{"formula": "CsTaS3", "sg": "P63/mmc", "xc": "r2SCAN+rVV10", "volume [Å³/atom]": 27}
{"formula": "Li6Hg2S5", "sg": "C2/m", "xc": "HSE06 hybrid DFT", "calculated band gap [eV]": 3.6}
{"formula": "Ac2CoMnO6", "sg": "P63mc", "xc": "r2SCAN+U", "largest atomic moment [μB]": 2.68, "magnetisation [T]": 0.00, "lead of parallel spins over the best other order [meV per magnetic atom]": -33}
{"formula": "AlPO4 (aluminium orthophosphate)", "sg": "P21", "xc": "HSE06 hybrid DFT", "calculated least direct gap [eV]": 7.44}